The reaction C6H6N* + H2 → aniline + H* at a full inhibitor layer of aniline (bound by aniline → C6H6N* + H*; 4.5 per nm²) on clean C54-TiSi₂(001) (simulation cell cross-section 1.57 nm²) was studied in r²SCAN+rVV10 (remark: this method missed its lab check on layers' densities and losses; other bonds change too; the slab has a lower form), where its reaction energy to the adsorbed products, relative to the separated reactants equals -0.34 eV, its E(separated products) − E(separated reactants) equals 1.38 eV and its E_des of the gaseous product equals 1.72 eV.
The reaction O-H* + AlH3(NMe3) → O-AlH2(NMe3)* + H2 (AlH3(NMe3) = trihydrido(trimethylamine)aluminium) on amorphous SiO₂ with 4.1×10¹⁴ OH/cm² (simulation cell cross-section 1.45 nm²) was studied in rev-vdW-DF2//r²SCAN+rVV10 (remark: not checked against measurements; one patch of a glass that a learned potential made; the slab has a lower form), where its reaction energy to the adsorbed products, relative to the separated reactants equals -2.30 eV, its E(separated products) − E(separated reactants) equals -2.23 eV and its E_des of the gaseous product equals 0.07 eV.
The reaction C4H7O* + H2O → butanal + OH* at a full inhibitor layer of butanal (bound by butanal → C4H7O* + ½ H2; 5.4 per nm²) on clean Pt(111) (simulation cell cross-section 1.67 nm²) was studied in optB88-vdW//r²SCAN+rVV10 (remark: r2SCAN+rVV10 missed its lab check on layers' densities and losses; other bonds change too), where its E(separated products) − E(separated reactants) equals 1.92 eV and its E_des of the gaseous product equals 1.04 eV.
Within optB88-vdW//r²SCAN+rVV10, the reaction O-H* + MoCp2H2 → O-MoH(C5H5)2* + H2 (MoCp2H2 = bis(cyclopentadienyl)dihydridomolybdenum) on amorphous Ta₂O₅ with 4.7×10¹⁴ OH/cm² (simulation cell cross-section 1.27 nm²) (remark: not checked against measurements; a structure isn't fully relaxed; one patch of a glass that a learned potential made; the slab has a lower form) is found to have a reaction energy to the adsorbed products, relative to the separated reactants of -1.37 eV, an E(separated products) − E(separated reactants) of -1.28 eV and an E_des of the gaseous product of 0.09 eV.
Within optB88-vdW//r²SCAN+rVV10, the reaction MoF6 → MoF5(Cl)* + F* (in which the surface's Si-Cl bond parts, with what it took from the surface in brackets) on (0001)-oriented β-Si₃N₄ surface functionalized with chlorine at 6.0 atoms/nm² and NH at 6.0 groups/nm² (simulation cell cross-section 1.50 nm²) (remark: not checked against measurements; a product has no bond to the surface, and might desorb) is found to have a reaction energy to the adsorbed products, relative to the separated reactants of -0.78 eV.
Within r²SCAN+rVV10, the reaction Mo(CO)6 → Mo(CO)5* + CO on bare amorphous HfO₂ surface (simulation cell cross-section 1.19 nm²) (remark: not checked against measurements; one patch of a glass that a learned potential made) is found to have a reaction energy to the adsorbed products, relative to the separated reactants of -0.90 eV and an E(separated products) − E(separated reactants) of -0.63 eV.
Within rev-vdW-DF2//r²SCAN+rVV10, the reaction Ru(EtCp)2 → C14H17Ru* + H* (by C-H scission, on the surface's metal atoms; Ru(EtCp)2 = bis(ethylcyclopentadienyl)ruthenium) at a full inhibitor layer of aniline (bound by aniline → C6H6N* + ½ H2; 3.5 per nm²) on W(110) with a (2×1) overlayer of 0.5 ML O in threefold hollow sites (simulation cell cross-section 1.70 nm²) (remark: not checked against measurements; the inhibitors move aside, over an unknown barrier) is found to have a reaction energy to the adsorbed products, relative to the separated reactants of 1.92 eV.
The reaction N-H* + Ru(dmbd)(CO)3 → N-Ru(CO)3(dmbd·H)* (Ru(dmbd)(CO)3 = tricarbonyl(2,3-dimethylbutadiene)ruthenium) on NH-terminated TiN(111) (a full NH monolayer on the sites of the next N layer) (simulation cell cross-section 0.93 nm²) was studied in r²SCAN+rVV10 (remark: not checked against measurements; the path was followed in a higher electronic state), where its reaction energy to the adsorbed products relative to the separated reactants (annealed surface) equals 0.53 eV.
Within RPBE//r²SCAN+rVV10, the reaction Cl* + MoO2Cl2 → MoO2Cl3* (bound by one of its O in the place of that Cl) on Cu(100), with half a layer of Cl in fourfold hollows (c(2×2)) (1.01 nm² cell) (remark: not checked against measurements; the product is barely a minimum) is found to have a reaction energy to the adsorbed products, relative to the separated reactants of 1.75 eV.
Within RPBE//r²SCAN+rVV10, the reaction Cu(hfac)2 → C10HCuF12O4* + H* (by C-H scission; Cu(hfac)2 = bis(hexafluoroacetylacetonato)copper) on clean Ru(0001) (simulation cell cross-section 1.57 nm²) (remark: not checked against measurements) is found to have a reaction energy to the adsorbed products, relative to the separated reactants of -0.03 eV.
The reaction O-H* + HfCl4 → O-HfCl3* + HCl at a full inhibitor layer of aniline (bound by aniline + OH* → C6H6N* + H2O; 4.9 per nm²), less one molecule per cell, on hydroxylated wurtzite ZnO(0001) (5.6 bridging OH/nm²) (simulation cell cross-section 1.44 nm²) was studied in rev-vdW-DF2//r²SCAN+rVV10 (remark: not checked against measurements; other bonds change too; the polar slab has an unscreened field; the reference layer relaxed to a lower form), where its E(separated products) − E(separated reactants) equals 0.75 eV.
The reaction N-H* + HfCl4 → N-HfCl3* + HCl on Si(100)-(2×1), with one NH2 and one H on each dimer, and every NH2 on the same side of the row (1.18 nm² cell) was studied in r²SCAN+rVV10 (remark: not checked against measurements), where its E(separated products) − E(separated reactants) equals 0.48 eV.